{"formula": "beta1-NiZn", "case": "uniaxial strain ε = -1% along [110]", "xc": "optB88-vdW", "remark": "without LO-TO splitting", "top optical phonon [cm-1]": 257}
{"formula": "L10 MgIn", "case": "ε_biax = +2% in the (110) plane, all other strains zero", "xc": "DFT (PBE)", "remark": "without LO-TO splitting", "top optical phonon [cm-1]": 174}
{"formula": "ordered GaSe0.5S0.5", "case": "two-dimensional (2D) nanosheet", "xc": "DFT (PBE)", "remark": "without LO-TO splitting", "top optical phonon [cm-1]": 333}
{"formula": "CoPtNi6", "sg": "P4/mmm", "xc": "MACE-MPA-0 (machine-learned potential)", "remark": "without LO-TO splitting", "top optical phonon [cm-1]": 254}
{"formula": "ordered Ba0.5Sr0.5Bi3", "sg": "P4/mmm", "xc": "DFT (PBEsol)", "remark": "without LO-TO splitting", "top optical phonon [cm-1]": 118}
{"formula": "Au6BSi2", "sg": "P-62m", "xc": "PET-OMat-S (machine-learned potential)", "remark": "without LO-TO splitting", "top optical phonon [cm-1]": 439}
{"formula": "Na6S5O", "sg": "P31m", "case": "biaxially strained by -0.5% in the (0001) plane", "xc": "DFT (PBEsol)", "remark": "without LO-TO splitting", "top optical phonon [cm-1]": 677}
{"formula": "palladium silicide", "sg": "P63/mmc", "xc": "PET-OMat-S (machine-learned potential)", "remark": "without LO-TO splitting", "top optical phonon [cm-1]": 321}
{"formula": "211 MAX phase Nb2AlC", "case": "at 12 gigapascals", "xc": "DFT (LDA)", "remark": "without LO-TO splitting", "top optical phonon [cm-1]": 706}
{"formula": "defect chalcopyrite zinc indium selenide", "case": "biaxially strained by +2% in the (001) plane", "xc": "PET-OMAD-S (machine-learned potential)", "remark": "without LO-TO splitting", "top optical phonon [cm-1]": 207}
{"formula": "Al5As4Sb", "sg": "I-4m2", "case": "-0.5% biaxial strain in the (001) plane", "xc": "DFT (PBEsol)", "remark": "without LO-TO splitting", "top optical phonon [cm-1]": 377}
{"formula": "Ti2PdZn", "sg": "P4/mmm", "case": "biaxially strained by -3% in the (001) plane", "xc": "PET-OMAD-S (machine-learned potential)", "remark": "without LO-TO splitting", "top optical phonon [cm-1]": 261}
{"formula": "CuZnAlAs2", "sg": "Pmmm", "xc": "SevenNet-l3i5 (machine-learned potential)", "remark": "without LO-TO splitting", "top optical phonon [cm-1]": 260}
{"formula": "Au4NF", "sg": "P-43m", "case": "at 2.5 gigapascals", "xc": "DFT (PBEsol)", "remark": "without LO-TO splitting", "top optical phonon [cm-1]": 688}
{"formula": "NaYZr2O6", "sg": "Amm2", "xc": "DFT (PBE)", "remark": "without LO-TO splitting", "top optical phonon [cm-1]": 757}
{"formula": "SrMn2O3", "sg": "Cmmm", "xc": "CHGNet 0.3.0 (machine-learned potential)", "remark": "without LO-TO splitting", "top optical phonon [cm-1]": 476}